Nb$_{24}$PtLa$_7$O$_{72}$ (P1); r2SCAN (remark: the magnetic order is undecided); site magnetic moment (max.): 0.38 Bohr magnetons; magnetization: 0.01 T
Co3Cr4(PO4)6 (P-1); r²SCAN+U; site magnetic moment (max.): 2.62 Bohr magnetons; magnetization: 0.00 T; min(E$_{non}$-FM) − E$_{FM}$: -7 meV per magnetic atom
Ir$_3$Pu$_5$ (I4/mcm); r2SCAN; site magnetic moment (max.): 4.79 Bohr magnetons; magnetization: 0.00 T; magnitude of the spin polarization at the Fermi level: 0.00 %; min(E$_{non}$-FM) − E$_{FM}$: -20 meV per magnetic atom
MnSb$_3$ (Im$\bar{3}$); r2SCAN; site magnetic moment (max.): 3.80 Bohr magnetons; magnetization: 0.00 T; magnitude of the spin polarization at the Fermi level: 0.00 %; min(E$_{non}$-FM) − E$_{FM}$: -16 meV per magnetic atom
BeCo$_2$B$_2$ (P4/mbm); r2SCAN; site magnetic moment (max.): 0.86 Bohr magnetons; magnetization: 0.55 T; magnitude of the spin polarization at the Fermi level: 35 %; min(E$_{non}$-FM) − E$_{FM}$: 4 meV per magnetic atom
NpPt2Zn4 (P42/mnm); r2SCAN (remark: the magnetic order is undecided); site magnetic moment (max.): 3.72 Bohr magnetons; magnetization: 0.40 T; magnitude of the spin polarization at the Fermi level: 13 %; min(E$_{non}$-FM) − E$_{FM}$: 2 meV per magnetic atom
NbBa$_2$O$_4$ (I4/mmm); r2SCAN; site magnetic moment (max.): 0.25 Bohr magnetons; magnetization: 0.00 T; magnitude of the spin polarization at the Fermi level: 0.00 %; min(E$_{non}$-FM) − E$_{FM}$: -10 meV per magnetic atom
W$_8$Lu$_7$BaO$_{32}$ (P1); r²SCAN+U (remark: the magnetic order is undecided); site magnetic moment (max.): 0.41 Bohr magnetons; magnetization: 0.14 T; min(E$_{non}$-FM) − E$_{FM}$: -1 meV per magnetic atom
Al$_{20}$InGd$_{11}$O$_{48}$ (F222); r2SCAN (remark: the magnetic order is undecided); site magnetic moment (max.): 6.88 Bohr magnetons; magnetization: 0.09 T; min(E$_{non}$-FM) − E$_{FM}$: -1 meV per magnetic atom
AlZn$_3$Hf$_2$ (R$\bar{3}$m); r2SCAN (remark: the magnetic order is undecided); site magnetic moment (max.): 0.38 Bohr magnetons; magnetization: 0.00 T; magnitude of the spin polarization at the Fermi level: 0.00 %; min(E$_{non}$-FM) − E$_{FM}$: -2 meV per magnetic atom
CrVC (P2$_1$2$_1$2); r2SCAN (remark: the magnetic order is undecided); site magnetic moment (max.): 0.71 Bohr magnetons; magnetization: 0.00 T; magnitude of the spin polarization at the Fermi level: 0.00 %; min(E$_{non}$-FM) − E$_{FM}$: -3 meV per magnetic atom
Ti$_5$Sb$_3$ (P6$_3$/mcm); r2SCAN; site magnetic moment (max.): 0.49 Bohr magnetons; magnetization: 0.13 T; magnitude of the spin polarization at the Fermi level: 28 %; min(E$_{non}$-FM) − E$_{FM}$: 5 meV per magnetic atom
Tm2MnGe4O12 (Cmme); r²SCAN+U (remark: 4f moments left out; the magnetic order is undecided); site magnetic moment (max.): 4.22 Bohr magnetons; magnetization: 0.00 T; min(E$_{non}$-FM) − E$_{FM}$: 0.0 meV per magnetic atom
LiCu2F5 (C2/c); r2SCAN; site magnetic moment (max.): 0.76 Bohr magnetons; magnetization: 0.00 T; min(E$_{non}$-FM) − E$_{FM}$: -10 meV per magnetic atom
FeMo$_3$Ta$_4$ (Pmmm); r2SCAN; site magnetic moment (max.): 1.63 Bohr magnetons; magnetization: 0.00 T; magnitude of the spin polarization at the Fermi level: 0.00 %; min(E$_{non}$-FM) − E$_{FM}$: -21 meV per magnetic atom
Ba$_8$Zn$_7$TcC$_8$O$_{24}$F$_{16}$ (Pm); r2SCAN (remark: the magnetic order is undecided); site magnetic moment (max.): 1.80 Bohr magnetons; magnetization: 0.04 T; min(E$_{non}$-FM) − E$_{FM}$: 0.0 meV per magnetic atom
VTe7S8O32 (P1); r2SCAN (remark: the magnetic order is undecided); site magnetic moment (max.): 0.74 Bohr magnetons; magnetization: 0.02 T; min(E$_{non}$-FM) − E$_{FM}$: 0.0 meV per magnetic atom
BaNi2Cd (Pmma); r2SCAN (remark: the magnetic order is undecided); site magnetic moment (max.): 0.24 Bohr magnetons; magnetization: 0.05 T; magnitude of the spin polarization at the Fermi level: 17 %; min(E$_{non}$-FM) − E$_{FM}$: 2 meV per magnetic atom
InTi (P4/mmm); r²SCAN+rVV10; site magnetic moment (max.): 0.73 Bohr magnetons; magnetization: 0.00 T; magnitude of the spin polarization at the Fermi level: 0.00 %; min(E$_{non}$-FM) − E$_{FM}$: -10 meV per magnetic atom
CoZrHfAs (P2$_1$/m); r2SCAN; site magnetic moment (max.): 0.89 Bohr magnetons; magnetization: 0.00 T; magnitude of the spin polarization at the Fermi level: 0.00 %; min(E$_{non}$-FM) − E$_{FM}$: -16 meV per magnetic atom
Ir$_3$Hf$_2$Ca (P4/mmm); r2SCAN (remark: the magnetic order is undecided); site magnetic moment (max.): 0.08 Bohr magnetons; magnetization: 0.01 T; magnitude of the spin polarization at the Fermi level: 7 %; min(E$_{non}$-FM) − E$_{FM}$: 0.0 meV per magnetic atom
Mn13Al4Sb2Si2O28 (C2/m); r²SCAN+U (remark: the magnetic order is undecided); site magnetic moment (max.): 4.33 Bohr magnetons; magnetization: 0.10 T; min(E$_{non}$-FM) − E$_{FM}$: -48 meV per magnetic atom
Pr3P2 (R-3m); r²SCAN+D4 (remark: 4f moments left out); site magnetic moment (max.): 0.24 Bohr magnetons; magnetization: 0.00 T; magnitude of the spin polarization at the Fermi level: 0.00 %; min(E$_{non}$-FM) − E$_{FM}$: -12 meV per magnetic atom
RuZnO$_4$ (I$\bar{4}$); r2SCAN; site magnetic moment (max.): 0.79 Bohr magnetons; magnetization: 0.00 T; min(E$_{non}$-FM) − E$_{FM}$: -16 meV per magnetic atom
Zr$_{15}$CrO$_{32}$ (P1); r²SCAN0 (remark: the magnetic order is undecided); site magnetic moment (max.): 1.87 Bohr magnetons; magnetization: 0.04 T
ZnMg$_3$Sc$_4$ (P4/mmm); r2SCAN (remark: the magnetic order is undecided); site magnetic moment (max.): 0.23 Bohr magnetons; magnetization: 0.00 T; magnitude of the spin polarization at the Fermi level: 0.00 %; min(E$_{non}$-FM) − E$_{FM}$: -3 meV per magnetic atom
CrTiAs (P$\bar{6}$2m); r2SCAN; site magnetic moment (max.): 2.55 Bohr magnetons; magnetization: 0.55 T; magnitude of the spin polarization at the Fermi level: 51 %; min(E$_{non}$-FM) − E$_{FM}$: 90 meV per magnetic atom
AuCeSb (P6$_3$/mmc); r2SCAN (remark: the magnetic order is undecided); site magnetic moment (max.): 1.10 Bohr magnetons; magnetization: 0.00 T; magnitude of the spin polarization at the Fermi level: 0.00 %
Sn$_3$In$_8$TcMg$_4$As$_{16}$ (I$\bar{4}$m2); r²SCAN+rVV10; site magnetic moment (max.): 0.62 Bohr magnetons; magnetization: 0.00 T; min(E$_{non}$-FM) − E$_{FM}$: -4 meV per magnetic atom
Mg$_4$NiO$_6$H$_2$ (P$\bar{3}$); r²SCAN+U+rVV10 (remark: the magnetic order is undecided); site magnetic moment (max.): 1.70 Bohr magnetons; magnetization: 0.21 T; min(E$_{non}$-FM) − E$_{FM}$: 0.0 meV per magnetic atom
MnAs2Se4 (R-3m); r²SCAN+rVV10; site magnetic moment (max.): 4.28 Bohr magnetons; magnetization: 0.00 T; min(E$_{non}$-FM) − E$_{FM}$: -4 meV per magnetic atom
NiB2O4 (C2/c); r²SCAN+U; site magnetic moment (max.): 1.71 Bohr magnetons; magnetization: 0.00 T; min(E$_{non}$-FM) − E$_{FM}$: -7 meV per magnetic atom